[ωB97M-V//ωB97X-D3(BJ)] reaction CF3CF2CHF2(g) → C2F5(g) + CHF2(g), parent molecule: 1,1,1,2,2,3,3-heptafluoropropane (remark: not checked against measurements): bond dissociation energy D_0 = 3.94 eV
[PBE0-D3(BJ)//ωB97X-D3(BJ)] gas-phase dissociation SeH(OEt) → SeH + OEt (remark: not checked against measurements; a structure keeps a stray imaginary mode): bond dissociation energy D_0 = 2.01 eV
[CCSD(T)//ωB97X-D3(BJ)] reaction Si(SiH3)3(g) → Si(SiH3)2(g) + SiH3(g) (remark: not checked against measurements): bond dissociation energy D_0 = 2.64 eV
[ωB97M-V//ωB97X-D3(BJ)] reaction Ir(C2H4)(CO)(g) → Ir(C2H4)(g) + CO(g) (remark: not checked against measurements): bond dissociation energy D_0 = 2.25 eV
[CCSD(T)//ωB97X-D3(BJ)] reaction Cu(OH)2(g) → Cu(OH)(g) + OH(g) (remark: not checked against measurements): bond dissociation energy D_0 = 2.93 eV
[PBE0-D3(BJ)//ωB97X-D3(BJ)] gas-phase dissociation SiMe3(nBu) → SiMe3 + nBu (remark: not checked against measurements): bond dissociation energy D_0 = 3.63 eV
[ωB97M-V//ωB97X-D3(BJ)] gas-phase dissociation AlMe(OiPr) → Al(OiPr) + CH3 (remark: not checked against measurements): bond dissociation energy D_0 = 1.24 eV
[ωB97M-V//ωB97X-D3(BJ)] O atom loss from gaseous NiOCl to form NiCl (remark: not checked against measurements; unsure, as CCSD(T) disagrees; an electronic state is unsure): bond dissociation energy D_0 = 3.23 eV
[B2GP-PLYP-D3(BJ)//ωB97X-D3(BJ)] H atom loss from gaseous CoH2 to form CoH (remark: not checked against measurements; spin-contaminated; an electronic state is unsure): bond dissociation energy D_0 = 2.85 eV
[r²SCAN-D4//ωB97X-D3(BJ)] F atom loss from gaseous GeFCl to form GeCl (remark: not checked against measurements): bond dissociation energy D_0 = 5.44 eV
[CCSD(T)//ωB97X-D3(BJ)] reaction Fe(NO)2(g) → Fe(NO)(g) + NO(g) (remark: not checked against measurements; a ground state's spin is unsure): bond dissociation energy D_0 = 2.24 eV
[PBE0-D3(BJ)//ωB97X-D3(BJ)] gas-phase dissociation Si(NH2)(OMe)3 → Si(NH2)(OMe)2 + OCH3 (remark: not checked against measurements): bond dissociation energy D_0 = 4.97 eV
[B2GP-PLYP-D3(BJ)//ωB97X-D3(BJ)] the gas-phase dissociation HfHF2 → HfF2 + H (remark: not checked against measurements; the spin-orbit correction may lower a closed shell slightly too much): bond dissociation energy D_0 = 2.89 eV
[B2GP-PLYP-D3(BJ)//ωB97X-D3(BJ)] Cl atom loss from gaseous NFCl to form NF (remark: not checked against measurements): bond dissociation energy D_0 = 1.86 eV
[CCSD(T)//ωB97X-D3(BJ)] gas-phase dissociation InMe → In + CH3 (remark: not checked against measurements): bond dissociation energy D_0 = 2.20 eV
[PBE0-D3(BJ)//ωB97X-D3(BJ)] the gas-phase dissociation BH2(NHtBu) → BH2 + NHtBu (remark: not checked against measurements): bond dissociation energy D_0 = 5.72 eV
[ωB97M-V//ωB97X-D3(BJ)] gas-phase dissociation AlH2(NEtMe2) → AlH2 + NEtMe2 (remark: not checked against measurements): bond dissociation energy D_0 = 1.12 eV
[CCSD(T)//ωB97X-D3(BJ)] loss of one B atom from B(AsH3) to give AsH3 in the gas phase (remark: not checked against measurements): bond dissociation energy D_0 = 0.18 eV
[r²SCAN-D4//ωB97X-D3(BJ)] Cl atom loss from gaseous GeCl3Br to form GeCl2Br (remark: not checked against measurements): bond dissociation energy D_0 = 3.63 eV
[PBE0-D3(BJ)//ωB97X-D3(BJ)] loss of one Al atom from Al(OH) to give OH in the gas phase (remark: not checked against measurements): bond dissociation energy D_0 = 5.40 eV
[CCSD(T)//ωB97X-D3(BJ)] reaction Al(O2CH)2(g) → Al(O2CH)(g) + O2CH(g) (remark: not checked against measurements): bond dissociation energy D_0 = 3.98 eV
[r²SCAN-D4//ωB97X-D3(BJ)] the gas-phase dissociation PdOBr → PdBr + O (remark: not checked against measurements): bond dissociation energy D_0 = 3.21 eV
[ωB97M-V//ωB97X-D3(BJ)] I atom loss from gaseous SnFI3 to form SnFI2 (remark: not checked against measurements): bond dissociation energy D_0 = 2.25 eV
[PBE0-D3(BJ)//ωB97X-D3(BJ)] H atom loss from gaseous Mo(O)H to form MoO (remark: not checked against measurements): bond dissociation energy D_0 = 2.83 eV
[CCSD(T)//ωB97X-D3(BJ)] gas-phase dissociation InMe2(NH3) → InMe(NH3) + CH3 (remark: not checked against measurements): bond dissociation energy D_0 = 1.23 eV
[r²SCAN-D4//ωB97X-D3(BJ)] gas-phase dissociation AlH2(OiPr) → AlH2 + OiPr (remark: not checked against measurements): bond dissociation energy D_0 = 4.73 eV
[ωB97M-V//ωB97X-D3(BJ)] H atom loss from gaseous HCOF to form FCO (remark: not checked against measurements): bond dissociation energy D_0 = 4.31 eV
[ωB97M-V//ωB97X-D3(BJ)] reaction B(NCO)3(g) → B(NCO)2(g) + NCO(g) (remark: not checked against measurements): bond dissociation energy D_0 = 5.70 eV
[CCSD(T)//ωB97X-D3(BJ)] reaction HfCl3(NH2)(g) → HfCl3(g) + NH2(g) (remark: not checked against measurements): bond dissociation energy D_0 = 4.62 eV
[B2GP-PLYP-D3(BJ)//ωB97X-D3(BJ)] Br atom loss from gaseous TaCl2Br to form TaCl2 (remark: not checked against measurements; a ground state's spin is unsure): bond dissociation energy D_0 = 4.12 eV
[r²SCAN-D4//ωB97X-D3(BJ)] gas-phase dissociation iPrNH2 → CH3CH(CH2)NH2 + H, parent molecule: isopropylamine (remark: not checked against measurements): bond dissociation energy D_0 = 4.11 eV
[PBE0-D3(BJ)//ωB97X-D3(BJ)] gas-phase dissociation Zn(vinyl)2 → Zn(vinyl) + C2H3 (remark: not checked against measurements): bond dissociation energy D_0 = 3.38 eV